Compound, Functional, Remark, Ta-C separation at the saddle point for the dissociating bond [angstrom], TS imaginary mode frequency with a frozen slab (absolute value) [cm⁻¹], "Q_ads^TS (Bader, net) [e]", ΔE_ZPE‡ for the forward reaction [eV]
dissociation of Ta(cyclo[CCHCHCHCH])(CO)₄* into Ta(CO)₄* and cyclo[CCHCHCHCH]* on the Si-terminated TaSi₂(10-12) surface, rev-vdW-DF2, "the barrier may be far too high, as the path may not begin at the reactant's lowest pose", 3.24, 57, -1.87, -0.08
the reaction TaCp(NH)(CO)2* → TaCp(NH)(CO)* + CO* on N-terminated ε-TaN(10-11), rev-vdW-DF2, -, 2.59, 35, -2.46, -0.02